Calculated properties

compound & symmetry & functional & magnetic moment per atom [μ_B/atom] \\
\hline
nepheline (NaAlSiO4) & - & DFT-r2SCAN & 0.00 \\
BaLu2S4 & Cmcm & DFT-r2SCAN & 0.00 \\
orthorhombic SbSF & Pna21, No. 33 & r2SCAN+rVV10 & 0.00 \\
Bi3O4Cl & I23 & DFT-r2SCAN & 0.00 \\